First-principles data

[r2SCAN+rVV10] uncovered MgO (100) crystal face, etch step SOCl2(g) → Cl (on 1 Mg) + SOCl (on 2 Mg and 1 O), with the surface's Mg-O parted (SOCl2 breaking its S-Cl bond), 1.41 nm² cell (remark: charges from the smooth valence density): partial charge (Bader) on the reacting magnesium at the transition state = 1.68 e, partial charge (Bader) on the reacting oxygen at the transition state = -1.33 e, partial charge (Bader) on the reacting sulfur at the transition state = 1.68 e, partial charge (Bader) on the reacting chlorine at the transition state = -0.60 e